Crystal, Space group, Case, Method, Remark, Result, experiment
rhombohedral RbCrSe2(11-20) surface, R-3m, 7.6 Å thin film, DFT-PBEsol, -, conduction band minimum below the vacuum level 3.14 eV, -
tetragonal LaPd2Al4Si, P4/nmm, "substitutional Cu impurity at the Si site, substitution level 1/4", OFR2, -, density of states within about 0.4 eV of the Fermi energy 0.402 states/eV per atom, -
triclinic SnSi3, P1, "neutral Si monovacancy (site 4 of 6), Si-rich limit, 32-atom supercell", SevenNet-0 (machine-learned potential), -, defect formation energy 1.38 eV, -
SrYCuS3, Cmcm, "Cd substituting for Y, 1 in 6", DFT-r2SCAN, -, energy of substitution 5.47 eV, -
monoclinic MgCdS2, Cm, -, TASK, -, direction-averaged hole mass mh (harmonic mean) 0.714 m₀, -
YAgSe2, P-421m, "(100) surface, 6.6 Å film", DFT-HSE06, -, theoretical minimum vertical band gap 3.308 eV, -
B2 VRu, Pm-3m, "substitutional K impurity at the vanadium site, substitution level 1/16", r²SCAN+SOC, -, density of states within about 0.4 eV of the Fermi energy 1.232 states/eV per atom, -
rhombohedral KIO3, R3c, "substitutional Ca impurity at the K site, substitution level 1/8", DFT-HSE06, -, theoretical largest energy gap near the Fermi level 3.319 eV; theoretical electronic gap between occupied and empty levels 0.000 eV, "undoped KIO3 (P1): optical gap 4.02 eV (single crystal, 298 K, optical absorption edge)"
orthorhombic Ir2Ni(100) surface, Immm, 12.1 Å thin film, LDA (VWN), -, density of states within about 0.2 eV of the Fermi energy 1.378 states/eV per atom, -
monoclinic SrCaAg, C2/m, -, TM, -, density of states within about 0.2 eV of the Fermi energy 0.764 states/eV per atom, -
rhombohedral B5N3P2, R3m, "neutral N monovacancy (site 3 of 3), 40-atom supercell", DFT-r2SCAN, -, average outward breathing displacement of the defect's nearest neighbours -0.393 angstrom; largest displacement of a host atom 1.593 angstrom, -
orthorhombic Au2Ag3(001) surface, Immm, 14.3 Å thin film, v2-sregTM, doubtful, WF 4.26 eV, -